First-principles data

formula; symmetry; case; theory; remark; calculated direct gap E_g,dir [eV]
orthorhombic LiHfNO; Pmmn, No. 59; -; PBE0-1/3; -; 4.557
triclinic C4H12Sb10S8; P-1, No. 2; at 2 GPa; r²SCANh; doubtful: differences from other cells or methods may come from unequal k-meshes, smearings or other settings; 1.701